DFT results

Task: estimate the r2SCAN+rVV10 result for BaAgAs in P63/mmc.
Answer: ΔE_f -0.95 eV atom⁻¹

Task: estimate the r²SCAN result for Co5AlSi2 in Pbam.
Answer: maximum local magnetic moment 1.28 μ_B, spontaneous magnetization 0.00 T, modulus of the electron spin polarization P(E_F) 0.00 % and ferromagnetic stabilization energy relative to the lowest competing magnetic order -20 meV per magnetic atom